First-principles data

Ru(CH2CHCH2)2(cod) adsorbed on Ru(0001) precovered with 7.5 NH per nm², 1.59 nm² cell, cod: 1,5-cyclooctadiene by rev-vdW-DF2 (remark: the layer has a lower arrangement that the search missed) → longest Ru-C bond length within the adsorbate 2.28 Å, longest C-C bond length within the adsorbate 1.54 Å
third intermediate of the wet etch of MoO$_3$ by aqueous HF$_2$⁻, for cleavage of the Mo-O bond of the cluster MoO$_2$(OH)-OMoO$_2$OH, 4 further explicit waters, etchant at 1 mol/L, a path on which the metal first binds the new group; at this point: with the bond whole and a new group other than water on the metal by B3LYP-D4/C-PCM → Mo-O distance (bond to the leaving group) 2.306 Å
amorphous In-Zn-O with In:Zn = 1:3, Zn atom (bonded to 4 O; to 5 O without the defect; 3.93 Å from the defect) at an O vacancy with one H 4.1 Å away (charge -1; as H on metal; the missing O was bonded to 1 In and 3 Zn; the metals nearest to the vacant site are In at 1.4 Å, Zn at 1.8 Å, Zn at 2.1 Å, Zn at 2.7 Å and Zn at 3.3 Å) by HSE06 on r²SCAN geometries (remark: such values missed their lab check; a learned potential made the glass; it may ionize in a larger cell; metals trap two of the electrons, and in HSE06 such forms are almost never as stable as charge +1; the sign means little, as η is near 1) → quadrupole coupling C_Q of ⁶⁷Zn -17.8 MHz
sinoite (disilicon dinitride oxide), N-C pair (N$_\text{O}$–C$_\text{N}$), charge -1, spin 1/2, about C1 symmetry by DD-PBE0 on HSE06 geometries → net spin on all the C atoms 0.77 electrons, net spin on all the N atoms 0.14 electrons, net spin on all the O atoms 0.04 electrons, net spin on all the Si atoms 0.06 electrons
amorphous Ga-Zn-O with Ga:Zn = 1:2, O atom (of a hydroxyl; neighbours Ga at 1.88 Å (which has 4 O), Zn at 1.98 Å (4 O), Zn at 2.24 Å (5 O); H at 1.003 Å; 1.0 Å from the defect) at interstitial H (charge +1; as a hydroxyl; nearest metals Ga at 2.4 Å, Zn at 2.5 Å, Zn at 2.5 Å, Zn at 2.6 Å and Zn at 2.8 Å), 1 eV broadening, energy scale calibrated to ZnO's measured peak by LAK with a full core hole on r²SCAN geometries (remark: such values missed their lab check; a learned potential made the glass; includes a lasting rearrangement of the glass) → onset of the O K-edge absorption (where the cross-section reaches 0.25 Mb) 534.32 eV, centroid of the O K-edge absorption (over 528 to 548 eV) 539.63 eV, peak energy of the O K-edge absorption (1st of 2 peaks) 536.8 eV, peak energy of the O K-edge absorption (2nd of 2 peaks) 539.6 eV
dangling bond on a silicon atom with two Si and one O nearest neighbors, in the vicinity of the Al$_2$O$_3$/Si(001) interface, 0.6 Å into the Si from interface 1, the upper (001) face of Si against Al2O3, total charge 0, reaction: Si• + H2S → Si-SH + H by DFT-HSE06 (remark: one path at one site in one model; the bonds that change differ from those named; the released atom ends up bonded, not free; only one step of a longer route, starting from an intermediate; not checked against measurements) → energy of the transition state relative to the neutral dangling bond alone and H2S in the gas 1.22 eV, energy of the final state relative to the neutral dangling bond alone and H2S in the gas 0.99 eV
ordered Hf$_{0.5}$Zr$_{0.5}$O$_2$ (space group Pc), Sb-on-Hf substitution (Sb$_\text{Hf}$), net spin 1 μB at charge -2 and 0 μB at charge -3, in a metastable form at charge -2 by DFT-r2SCAN (remark: one charge is never the lowest (negative U); the same atoms are lower as another defect; such energies were too low in their lab check) → vertical photoionization energy (electron release from charge -3) 1.68 eV
short-circuited RuAl(110)/HfO$_2$(001)/RuAl(110) capacitor with a ferroelectric Pca2_1 film, 8 cation planes thick, CsCl-type RuAl strained to fit the film, abrupt single-domain model, polarization counted from cubic fluorite, polarized from bottom to top, with one O moved from the film's outermost layer into the electrode at the bottom interface, one per 79 Å², neutral cell, planes counted from the interface that the polarization points away from by r²SCAN+rVV10 (remark: not checked against measurements) → mean cation Bader charge in cation plane 1 2.44 e, mean cation Bader charge in cation plane 2 2.65 e, mean cation Bader charge in cation plane 3 2.65 e, mean cation Bader charge in cation plane 4 2.65 e, mean cation Bader charge in cation plane 5 2.66 e, mean cation Bader charge in cation plane 6 2.66 e